DFT results

r2SCAN+rVV10 predicts that a neutral Br vacancy in TlGeF2Br (No. 2) (supercell of 30 atoms) has a mean outward shift of the defect site's first shell of neighbours of -0.263 Å and a largest shift of a host atom of 0.441 Å. r2SCAN meta-GGA gives a neutral Hf vacancy (site 1 of 3) in Hf3Nb3TiC7 (No. 8) (supercell of 42 atoms) a mean outward shift of the defect site's first shell of neighbours of 0.103 Å and a largest shift of a host atom of 0.108 Å.